We ran r2SCAN+rVV10 on bulk tetragonal (P42/nmc) Hf0.5Zr0.5O2 (ordered alloy, clamped to the polar phase's lattice in its (100) plane, pseudocubic indices, fourfold axis in the plane along the polar phase's long axis) (remark: not checked against measurements) and found that its edge a of its 12-atom cell is 5.245 Å, its edge b of its 12-atom cell is 5.035 Å and its edge c of its 12-atom cell is 5.057 Å.